DFT results

[r2SCAN+D3(BJ)] TiS2 (P-3m1), Cu(Ti) defect, substitution level 1/9: ΔE_sub = 5.71 eV
[r2SCAN] Y4N2STe2 (C2/m): CBM effective mass = 0.63 m₀
[SevenNet-l3i5 (machine-learned potential)] MgPtZn (F-43m): average volume per atom = 19.1 Å³/atom
[r2SCAN+rVV10] Ga2GeO5 (Pnnm), vanadium on the germanium site, substitution level 1/4 (remark: doubtful: differences from other cells or methods may come from unequal k-meshes, smearings or other settings): largest single-site spin moment (m_max) = 0.784 Bohr magnetons
[HSE06] La8Ge5As (I-4), C(i)^0 defect, 28 atoms per supercell: density of states within about 0.4 eV of the Fermi energy = 0.465 states/eV per atom
[HISS] ordered Sr0.75Ca0.25S (1 1 0) (P4/mmm), 5.9-Å-thick slab (remark: doubtful: it includes the strain energy of another functional's geometry): surface energy γ = 0.42 J/m^2
[SevenNet-l3i5 (machine-learned potential)] PtBaTeO6 (P312): Hill shear modulus = 31.26 GPa, isotropic Young's modulus in the Voigt–Reuss–Hill (VRH) scheme = 83.95 GPa, C11 = 155.3 GPa, C12 = 95.81 GPa, C13 = 54.05 GPa, C33 = 111.2 GPa
[PBEsol] Ru2PtNiAl4 (P4/mmm), Cu substituting for Ni, 1 in 4: density of states within about 0.4 eV of the Fermi energy = 0.290 states/eV per atom
[PBEsol] Ga12FeMn (Amm2): density of states within about 0.4 eV of the Fermi energy = 0.375 states/eV per atom
[HSE06] Al3PdIr2Zr3, (10-10)-cut slab, ca. 12 Å thick, in the ordered crystal's own setting, outermost Zr sites occupied by Ti: vacuum work function = 4.26 eV
[r2SCAN] AuGeP2 (1 1 0) (I-42d), 9.8-Å-thick slab: mean nearest-neighbour (NN) spacing = 2.331 Å, geometric slab thickness excluding atomic radii = 8.231 Å, minimum nearest-neighbour distance = 2.259 Å
[PBEsol] GaTi2C (R-3m), V(Ga)^0 defect, 64 atoms per supercell: density of states within about 0.4 eV of the Fermi energy = 0.437 states/eV per atom